Computed values

[Fe(H2O)6]³⁺ + C7H5O2⁻ ⇌ [Fe(C7H5O2)(H2O)5]²⁺ + H2O in water, ligand, in any protonation state: benzoate by LC-ωPBE-D3(BJ)/SMD//B3LYP-D4 with no outer waters (remark: the same calculation in ωB97M-V/SMD missed its lab check; the method's mean absolute error on like measurements is 10.4 log units) => log stability constant (log₁₀ K) at 25 °C 14.7